DFT results

Crystal & Space group & Functional & Formation energy [eV/atom] \\
\hline
CaRhAs & P213 & DFT-PBE & -0.84 \\